Simulation summary

high-temperature hexagonal barium aluminate; HSE06 hybrid DFT; formation energy from the elements -3.17 eV/atom [observed: BaAl2O4 (P63): formation enthalpy = -2326 kJ/mol]
orthorhombic HoNiSi3 (Cmmm); r2SCAN meta-GGA; 300 K resistivity of 8-nm-wide square nanowires calculated with the r²SCAN functional 31.0 μΩ·cm
cubic lutetium chloride (LuCl3) (Fm-3m); r2SCAN+rVV10; total magnetic moment per atom 0.00 Bohr magnetons per atom
rhombohedral MgAl2Se4 (R-3m); r2SCAN meta-GGA; high-frequency dielectric constant ε_∞ 5.25
LaNbN2S (P4mm), gap: HSE06, wavelength: 589, thickness: 500; GGA-PBE; calculated E_P at the smallest direct gap 0.00 eV
monoclinic KHfSeS (P21/m); r2SCAN+rVV10, from the optical spectrum; Drude plasma frequency 3.29 eV
tetragonal Au3TlGe (P4mm); GGA-PBE; formation energy from the elements -0.02 eV/atom
LaCl3 (Pm-3m); r2SCAN+rVV10; volume per atom 25.7 Å^3/atom
tetragonal RbPt4Ge3 (P4/mmm); r2SCAN meta-GGA; formation energy from the elements -0.45 eV/atom
trigonal MgBe2P2 (P-3m1); r2SCAN meta-GGA; high-frequency dielectric constant ε_∞ 8.63; frequency of the lowest-lying optic mode at the zone centre 171 1/cm; highest phonon frequency at Γ with the non-analytical term correction 571 1/cm
rhombohedral CeP2O7 (R-3), spin polarization neglected; r2SCAN meta-GGA; volume per atom 17.9 Å^3/atom
rhombohedral La2H5 (R-3m); r2SCAN+rVV10; degree of current spin polarization (negative when minority-spin dominated) 0.0 %; root-mean-square band velocity at E_F 4.28 10⁵ m/s; ω_p,min over all directions 1.26 eV; resistivity–MFP product 48.7 10⁻¹⁶ Ω m²; resistivity × electron MFP, best axis 37.0 10⁻¹⁶ Ω m²; ρ × λ (worst-case axis) 131.2 10⁻¹⁶ Ω m²
Ba2SnPoO6 (Fm-3m); HSE06 hybrid DFT; total magnetic moment per atom 0.00 Bohr magnetons per atom
trigonal sodium hexachlorohafnate (Na2HfCl6) (P-31m); r2SCAN+rVV10; calculated density 3.11 g/cm3; formation energy ΔE_cp relative to the most competing phases 12 meV/atom; energy of cohesion 4.05 eV/atom
orthorhombic LiTiO2 (Fddd); r2SCAN+U; total magnetic moment per atom 0.00 Bohr magnetons per atom
Sr2MgMoO6 (I4/m); r2SCAN meta-GGA; CBM effective mass 1.30 m0
K5Au2AsO4 (P-42m); r2SCAN+rVV10; formation energy from the elements -1.28 eV/atom
monoclinic barium azide (Ba(N3)2) (C2/m); HSE06 hybrid DFT; calculated minimum direct energy gap 4.96 eV
wurtz-stannite Li2CdGeO4; r2SCAN meta-GGA; formation energy from the elements -1.94 eV/atom
MgPt2In (Fm-3m); GGA-PBEsol; total magnetic moment per atom 0.00 Bohr magnetons per atom
Sr2H3Br (P-3m1); r2SCAN meta-GGA; formation energy from the elements -1.13 eV/atom
tetragonal KNbN2 (I-42d); HSE06 hybrid DFT; calculated minimum direct energy gap 3.29 eV
YZrSb (I4/mmm); r2SCAN meta-GGA; calculated density 6.57 g/cm3; energy of cohesion 5.06 eV/atom; DOS at E_F 0.92 per eV per atom
Ca3Pd2H7 (I4/mmm); GGA-PBEsol; calculated density 4.18 g/cm3; DOS at E_F 0.10 per eV per atom